An O atom (bonded to 2 In and 2 Zn at 1.97 to 2.22 Å) in indium zinc oxide (amorphous, 5 In per 1 Zn) (defect-free, quenched sample 4) was studied in r²SCAN (remark: such values missed their lab check; a learned potential made the glass), where its ¹⁷O quadrupolar coupling constant C_Q equals 3.10 MHz and its EFG asymmetry parameter η equals 0.84. Within HSE06, the S_N–V_Ga pair in GaN (gallium nitride) (charge 0, spin 1, about C1 symmetry, nucleus: Ga with 4 N at 1.93 to 1.97 Å, 1.93 Å from the atom with the most spin) is found to have an e²qQ/h for ⁶⁹Ga of 16.7 MHz, an EFG asymmetry parameter η of 0.22, a Voronoi atomic spin population ρ of -0.005 electrons, an atomic s spin population ρs (PAW sphere) of -0.005 electrons, a site-projected net spin of p character (PAW sphere) of -0.011 electrons and a d-orbital spin population in the atom's PAW sphere of 0.008 electrons. A surface Ru atom (bonded to H and 9 Ru, and to C of the adsorbate; level with the adsorbate-free surface's top heavy atom) beside intact adsorbed Mo(NtBu)2(NMe2)2 on bare (0001)-oriented ruthenium surface (coverage 0.63 per nm²) was studied in r2SCAN ΔSCF on r2SCAN+rVV10 geometries (remark: its lab check passed, but had no case like this; partly dissociated, with a bond stretched by over 18%), where its Ru 3d5/2 core-level binding energy relative to EF (calibrated against one experimental peak) equals 279.66 eV, its Ru 3d5/2 core-level shift with respect to the substrate line equals -0.34 eV, its initial-state contribution to the substrate-referenced ruthenium 3d5/2 binding-energy shift equals -0.30 eV and its core-hole screening contribution to the Ru 3d5/2 BE shift relative to the substrate signal equals -0.04 eV. Within PBEsol on HSE06 geometries, the Ca_Al–Cuᵢ pair in alpha-aluminum oxide (charge -1, spin 1/2, about C3 symmetry, nucleus: Ca with 9 O at 2.04 to 2.80 Å, part of the defect, 2.7 Å from the atom with the most spin) (remark: this charge is never the stable one) is found to have a CQ(⁴³Ca) of -8.74 MHz and a Voronoi atomic spin population ρ of 0.001 electrons. Ni (nickel) [Fm3̄m, #225] (in tension along [100], other stresses relaxed) was studied in PBEsol, where its length of the most stretched Ni–Ni bond at 0% tensile strain equals 2.450 Å, its length of the most stretched Ni–Ni bond at 1% tensile strain equals 2.458 Å, its length of the most stretched Ni–Ni bond at 2.5% tensile strain equals 2.471 Å, its length of the most stretched Ni–Ni bond at 5% tensile strain equals 2.493 Å, its length of the most stretched Ni–Ni bond at 7.5% tensile strain equals 2.518 Å and its length of the most stretched Ni–Ni bond at 10% tensile strain equals 2.543 Å. Dissolved Cr in Ti2N [P42/mnm] (rich limits set by the pure elements or spontaneous vacancies, ignoring other compounds) was studied in r²SCAN (remark: not checked against measurements; this route is in doubt), where its Ti-rich equilibrium activation enthalpy of interstitial diffusion, with its most stable site as the zero of energy equals 3.47 eV and its N-rich equilibrium activation enthalpy of interstitial diffusion, with its most stable site as the zero of energy equals 5.67 eV. Within r²SCAN, one additional S atom incorporated in an amorphous Ta₃₆Si₁₄N₅₀ matrix (in one cell, at the most stable site, with nearby atoms Si 2.13, Ta 2.48, Ta 2.64, Ta 2.67 Å away) (remark: a most stable site has a host atom moved to another place, and a lower one may have been missed; a learned potential made the glass) is found to have a Bader charge on S of -1.21 e, a rough estimate of the partial volume of sulfur of 16.9 Å³ and a largest displacement magnitude among host atoms (on N) of 2.31 Å. the reaction Al(CH3)3* → Al(CH3)2* + CH3* on Al/Ni-terminated NiAl(110) precovered with 2.4 dmap per nm² (1.64 nm² cell, dmap: 1-dimethylamino-2-propoxide) was studied in optB88-vdW//rev-vdW-DF2 (remark: the same calculation in rev-vdW-DF2 missed its lab check on clean surfaces' barriers; the layer rearranges into a higher form than its reference, and a lower one may exist; the layer rearranges into a lower form than its reference; the layer has a lower arrangement that the search missed; the saddle has no imaginary mode on a rigid slab), where its reverse activation energy relative to the separately adsorbed products equals 0.46 eV. Within harmonic transition-state theory on rev-vdW-DF2, the reaction Mo((CH3)3CN)2(N(CH3)2)2* → Mo((CH3)3CN)2(CH3NCH2)(N(CH3)2)* + H* on Si-terminated tetragonal MoSi2(112) precovered with 19.4 Mo per nm² (1.65 nm² cell) (remark: this method missed its lab check on clean surfaces' barriers; only an estimate, as no saddle converged; may be too fast, as any rise to the separated fragments isn't counted) is found to have a log10 of the reactive uptake coefficient per gas-surface collision at T = 300 °C of 0.0. gaseous La(NH2)(NEtMe)2 (name: amidobis(ethylmethylamido)lanthanum) was studied in ωB97X-D3(BJ), where its centre-to-ligand La–N distance equals 2.320 Å, its smallest N–La–N valence angle equals 118 deg and its largest N–La–N bond angle equals 121 deg. Within r²SCAN, an O atom (bonded to 1 In and 3 Zn; 3.98 Å from the defect) at interstitial H (charge +1; as a hydroxyl; nearest metals In at 2.6 Å, In at 2.6 Å, Ga at 2.6 Å, Ga at 2.7 Å and In at 3.0 Å) in amorphous In-Ga-Zn oxide (In:Ga:Zn = 3:2:1) (remark: not checked against measurements; a learned potential made the glass; without the cell's charged background, about 0.2 eV higher per unit of positive charge; with the core hole its sign may differ) is found to have an O 1s binding energy shift in the initial-state approximation, relative to the O mean in the pristine film of 0.23 eV and an initial-state O 1s core-level shift (CLS) from the same atom's binding energy in the pristine structure of 0.07 eV. Within LDA, monoclinic (P21/c) HfO2 with La on 12.5% of the cation sites and compensating vacancies on 3.12% of the O sites (clamped to the polar phase's (001) plane at +2% biaxial strain, in its own lowest orientation, one quasi-random Hf28La4O62 cell) (remark: not checked against measurements) is found to have a calculated band-gap energy (counting any defect levels) of 3.6 eV. Within optB88-vdW//rev-vdW-DF2, the reaction Mo((CH3)3CN)2(N(CH3)2)2* + H* → Mo((CH3)3CN)2(N(CH3)2)* + HN(CH3)2* on Si-terminated Mo5Si3(110) (remark: the same calculation in rev-vdW-DF2 missed its lab check; the saddle is only one stage's, and another may be higher; DFT didn't follow the whole path) is found to have an Ea relative to separately adsorbed reactants of 1.52 eV. Migration of the bromine interstitial in TiSi (titanium monosilicide) [Pnma, #62] (at rest Br takes a site of Si and pushes that atom out, in the slowest direction, along [001]) was studied in PBEsol + harmonic transition-state theory on rescaled r2SCAN geometries and vibrations (remark: not checked against measurements; the lowest interstitial has a host atom off its site, which may take a high barrier to reach; in the undisturbed crystal it would dissolve less, bind to vacancies more strongly and perhaps move faster; the small cell strains the interstitial, raising its energy; the small cell strains the saddle, raising its energy; one saddle of the network is mostly a move of host atoms, with an assumed prefactor; most of the impurity would be trapped at vacancies, so a measured diffusivity would be lower; reaching this path from the most stable site may cost more), where its log10 of the diffusion coefficient in m²/s at 100 °C equals -30.4, its log10 of the diffusion coefficient in m²/s at 400 °C equals -19.9, its log10 of the diffusion coefficient in m²/s at 800 °C equals -15.1, its apparent activation energy of the diffusion coefficient at 400 °C equals 1.73 eV and its log10 of the diffusion pre-exponential factor D0 (m²/s) at 400 °C equals -7.0. Within r2SCAN+rVV10, the ligand transfer F* + GeCl4 → Cl* + GeFCl3, which hands Cl to the added Al atom (originally bonded to 5 F) on α-AlF₃(011̄2) with one extra AlF₃ formula unit (1.92 nm² cell) is found to have a Bader charge of the reacting Al atom at the transition state of 2.61 e, a Bader charge of the reacting F atom at the transition state of -0.80 e, a Bader charge of the reacting Ge atom at the transition state of 2.11 e and a Bader charge of the reacting Cl atom at the transition state of -0.78 e. As_O in rhombohedral yttrium oxyfluoride [R3̄m, #166] was studied in r2SCAN with HSE06 band edges (remark: a charge may not be stable; such peaks were too low in GaN; this method missed its lab check on levels), where its vertical emission energy for radiative hole capture by the -1 state equals 2.39 eV. Within HSE06, oxygen vacancy with 2 incorporated fluorine atoms near the interface of amorphous La₂O₃ on amorphous HfO₂ (0.5 Å into the amorphous HfO2 from interface 1) (remark: one site in one model; a lower structure may be missing; includes a wider rearrangement of the stack; not checked against measurements) is found to have an energy required to remove 2 F as free atoms, with EF at the mid-gap of amorphous La₂O₃ of 10.58 eV. Vacancy-mediated scandium diffusion in Ir (iridium) [Fm3̄m, #225] (on Ir's site, paired with a vacancy of Ir) was studied in r²SCAN (remark: this method missed its lab check on differences between solutes), where its activation energy for diffusion including vacancy formation, thermal equilibrium vacancies equals 4.18 eV and its activation energy for diffusion with a frozen-in vacancy concentration equals 2.52 eV. Within ωB97M-V//ωB97X-D3(BJ), the gas-phase reaction Ru(cyclo[CHCHCHCHN])(EtCp) + Si(NH2)4 → Ru(cyclo[CHCHCHCHN])(NHSi(NH2)3) + EtCpH (second reactant: a molecular model of an amino group; surface modeled: silicon nitride; EtCpH: 1-ethylcyclopentadiene) (remark: not checked against measurements; the saddle lies below the separated products; another of the model's groups binds in the highest saddle, which may lie too low) is found to have a ΔH‡ (298 K, singlet path, vs. separated reactants) of 191.1 kJ/mol. Within HSE06, a Si dangling bond (backed by two C and one N) with added NH2 near the interface of nitrided SiO2 on 4H-SiC(11-20) (0.7 Å into the 4H-SiC from interface 2) (remark: one site in one model; shallow levels aren't counted; a lower structure may be missing; its depth differs with its charge) is found to have a stable net charge throughout the forbidden gap of the 4H polytype of SiC of 0.00 e. Within PBEsol ΔSCF on r2SCAN+rVV10 geometries, a Si atom (bonded to 2 H and 2 I, and to N of the surface) of intact adsorbed SiH2I2 on clean AlN(101̄0) (coverage 1.08 per nm²) (remark: its lab check passed, but had no case like this; at best metastable, as a reacted form is lower) is found to have a Si 2p3/2 BE (vs. E_vac of the adsorbate-free surface, one-point calibration to experiment) of 106.74 eV. the reduction [TeO₂F(OH)₃]²⁻ + 2 H⁺ + 2 e⁻ = [TeO₂F(OH)]²⁻ + 2 H₂O in aqueous solution was studied in ωB97M-V/SMD//B3LYP-D4 with 12 explicit outer waters (remark: the method's mean absolute error on like measurements is 0.19 V), where its standard potential E° vs. SHE equals 1.02 V. Within HSE06 + one-dimensional multiphonon theory, the Ti_Hf–Hᵢ pair in monoclinic hafnia [P2₁/c, #14] (net spin 1 μB at charge -2 and 2 μB at charge -3) (remark: the pair isn't bound at some charges; such values missed their lab check badly, and real capture can be far faster) is found to have an electron trapping cross-section at 300 K, direct multiphonon mechanism, trap charge -2 before capture of 9.9e-21 cm², an electron trapping cross-section at 150 K, direct multiphonon mechanism, trap charge -2 before capture of 1.5e-22 cm², an electron trapping cross-section at 450 K, direct multiphonon mechanism, trap charge -2 before capture of 9.6e-20 cm², a Cn (300 K, direct multiphonon capture, defect charge q = -2 before capture) of 9.3e-14 cm³/s and a thermal activation energy of σn near 300 K, electron capture at q = -2 of 0.16 eV. Within PBEsol ΔSCF on r2SCAN+rVV10 geometries, a surface N atom (bonded to 2 Si, and to Ta of the adsorbate; 0.1 Å below the adsorbate-free surface's top heavy atom) beside reacted Ta(NMe2)5 (split into C8H23N4Ta (on N and Si), H (on N) and C2H6N (on Si)) on pristine (0001) facet of β-phase Si₃N₄ (coverage 0.67 per nm²) (remark: its lab check passed, but had no case like this; the surface is metastable, as it has a lower form; other products may be lower) is found to have a N 1s BE (vs. E_vac of the adsorbate-free surface, one-point calibration to experiment) of 402.27 eV and a N 1s core-level shift with respect to the substrate line of -0.54 eV. Alᵢ in MgZn₃Se₄ [P4̄3m, #215] (an ordered alloy) was studied in r²SCAN (remark: the guest may have taken a host atom's site), where its Al–Zn nearest-neighbour bond length for charge +1 equals 2.42 Å. The reaction Si-O + H2O → Si-OH + H-O of one molecule with one Si-O bond in vitreous TiSi₂O₆ (at one 1.61 Å bond picked for a low transition state, with the attacked Si bonded to 4 O, and the leaving O to 1 Si and 2 Ti at angles of 111° and 138° to the bond) was studied in transition-state theory on r2SCAN+rVV10 (remark: not checked against measurements; a learned potential made the glass; other bonds change too; may be several orders of magnitude too high; the search is unsure in glasses with a metal; includes the molecule's move from another atom, where it may react more easily; the attacked bond doesn't fully break; no tunnelling or back reaction), where its log10(k/s⁻¹) at 25 °C, with the molecule already next to the bond equals -2.8. a wurtzite-phase Ga₀.₆₇Sc₀.₃₃N (0001) layer between two grounded V-terminated VN (111) contacts (8 cation planes thick, ordered alloy with zigzag chains of the rarer cation, rock-salt VN strained to fit the film, single domain, planes counted from the interface that the polarization points away from) was studied in r2SCAN+rVV10 (remark: not checked against measurements; an interface reacted), where its out-of-plane polar off-centering of cations relative to anions in cation plane 1 equals 1.16 Å, its out-of-plane polar off-centering of cations relative to anions in cation plane 2 equals 0.59 Å, its out-of-plane polar off-centering of cations relative to anions in cation plane 3 equals 0.58 Å, its out-of-plane polar off-centering of cations relative to anions in cation plane 4 equals 0.59 Å, its out-of-plane polar off-centering of cations relative to anions in cation plane 5 equals 0.60 Å and its out-of-plane polar off-centering of cations relative to anions in cation plane 6 equals 0.61 Å. Within G0W0@ωB97X-D3(BJ)//ωB97X-D3(BJ), gaseous ScCp3 (name: tris(cyclopentadienyl)scandium) (remark: not checked against measurements) is found to have a binding energy of occupied level 7 counted down from the HOMO, degenerate levels counted once of 13.1 eV, a binding energy of occupied level 8 counted down from the HOMO, degenerate levels counted once of 13.5 eV, a binding energy of occupied level 9 counted down from the HOMO, degenerate levels counted once of 13.6 eV, a binding energy of occupied level 10 counted down from the HOMO, degenerate levels counted once of 17.0 eV, a binding energy of occupied level 11 counted down from the HOMO, degenerate levels counted once of 17.5 eV and a binding energy of occupied level 12 counted down from the HOMO, degenerate levels counted once of 17.5 eV. An O atom (neighbours In at 2.12 Å (which has 5 O), In at 2.18 Å (5 O), In at 2.19 Å (5 O), In at 2.23 Å (6 O); 2.71 Å from the defect) at an O vacancy (charge +2; the missing O was bonded to 2 In, 1 Ga and 1 Zn; nearest metals In at 2.3 Å, In at 2.5 Å, Ga at 2.5 Å, Zn at 2.5 Å and In at 3.3 Å) in amorphous InGaZnO_x (In/Ga/Zn molar ratio 1/2/1) was studied in HSE06 ΔSCF on r2SCAN geometries (remark: not checked against measurements; a learned potential made the glass; without the cell's charged background, about 0.2 eV higher per unit of positive charge), where its O 1s core-level binding energy shift relative to the O average in the defect-free film equals 0.33 eV. The band of the O-H stretch of hydrogen-bonded OH2 bonded to La (one mode per cell) at the reacting site after the step La-O-H* + Hf(NMe2)4 → La-O-Hf(NMe2)3* + HNMe2 (earlier: LaCp3 binds at O-H and loses Cp as CpH, then H2O replaces the grafted group's Cp with OH, releasing CpH (twice)) on α-cristobalite SiO2(101) with 4.9 single silanols per nm² (1.6 nm² cell) was studied in PBEsol (remark: another conformer than in r2SCAN+rVV10; other bonds also changed, which the equation doesn't show; the product may have lower forms), where its mean length of the bonds involved in the stretch equals 1.021 Å. Within HISS, Sb_Ga in β-gallium(III) oxide [C2/m, #12] (on the Ga site with 6 O neighbours at a mean 2.00 Å, net spin 1 μB at charge +1 and 0 μB at charge 0) (remark: one charge is never the lowest (negative U); this method missed its lab check) is found to have a (+1/0) thermodynamic transition level above the valence band edge of 3.97 eV and a (+1/0) thermodynamic transition level below the conduction band edge of 1.42 eV. the reaction Ru(tmm)(CO)* → Ru(CO)* + tmm* on Al/Ru-terminated RuAl(110) (tmm: trimethylenemethane) was studied in RPBE//rev-vdW-DF2 (remark: no saddle, and the path may rise further), where its ΔE_max of the proposed path vs. adsorbed reactant equals 0.76 eV.